Simulation summary

[r²SCAN+rVV10] single Ru adatom on the Cu_0.75Si_0.25 top layer of Cu(111) (remark: not checked against measurements; a lower route may have been missed; functionals disagree on its spin; the added element's arrangement is assumed): hopping diffusion barrier E_hop along the lowest-barrier direction = 0.961 eV, adatom–surface atom exchange barrier, E_ex = 0.944 eV